Computed values

[r²SCAN] Mo4ReP5 [P-6m2]: formation energy from the elements = -0.61 eV per atom
[vdW-DF-cx] vacancy-ordered double perovskite Rb2TeCl6 [Fm-3m]: density ρ = 3.16 g/cc, energy above the convex hull of competing phases = -87 meV/atom; vs experiment: density = 3.16 g/cm³ (K2PtCl6 type, 298 K, under carbon tetrachloride, pycnometry)
[HSE] LaBO3 [Pnma]: calculated direct gap Eg^dir = 6.72 eV
[r²SCAN] Y4AsSe3 [I4/mmm]: net spin moment = 0.00 μB/atom
[GGA-PBE] Rb3HfSbS2 [Cm]: volume = 36.4 A^3/atom
[vdW-DF3-opt2] Cu2SeS [P-6m2]: density ρ = 5.33 g/cc, energy above the convex hull of competing phases = 43 meV/atom, density of states at the Fermi level = 0.30 per eV per atom
[r2SCAN+rVV10, from the optical spectrum] Hf6CoTe2 [P-62m], wavelength: 633, thickness: 10: free-carrier plasma energy = 3.39 eV
[r2SCAN+rVV10] KLiBe2F6 [C2/c]: net spin moment = 0.00 μB/atom
[GGA-PBE] HfCrAl6 [Cmmm]: volume = 15.9 A^3/atom
[r2SCAN+rVV10] HgGa2Se4 [I-42m]: electron Fröhlich coupling constant α = 0.45, large electron polaron binding energy = 9.6 meV, Fröhlich hole–LO-phonon coupling constant α = 0.99, large-polaron binding energy Ep (holes) = 21.6 meV, average LO phonon energy = 21 meV, ε_static (polaron model input) = 12.4
[a learned potential, harmonic, on a structure that the potential relaxed and DFT didn't] TlCuBe2Te4 [Pc]: frequency of the softest zone-centre optic mode with a machine-learning interatomic potential (negative when imaginary) = 37 cm-1, ML-potential frequency of the top Gamma-point phonon excluding the LO shift = 492 cm-1, lowest vibrational wavenumber among modes that double the unit cell (machine-learned force field, negative when imaginary) = 32 cm-1, most negative phonon frequency (MLIP, 0 if no imaginary modes) = 0 cm-1, MLIP maximum phonon frequency = 502 cm-1, ⟨ωph⟩ (ML potential) = 195 cm-1
[r2SCAN+rVV10] Pb3CdI8 [R-3m]: formation energy from the elements = -0.72 eV per atom
[r2SCAN+rVV10] Sr8Sb4H2O [I4/mmm]: net spin moment = 0.00 μB/atom
[r2SCAN+rVV10] Li2SrSiTe4 [I-42m]: volume = 29.6 A^3/atom
[HSE] (HF)3(NF3) [R3]: calculated band-gap energy = 9.35 eV
[r²SCAN] PrAgAs2 [Pnma]: density ρ = 7.43 g/cc, energy above the convex hull of competing phases = -17 meV/atom, density of states at the Fermi level = 0.11 per eV per atom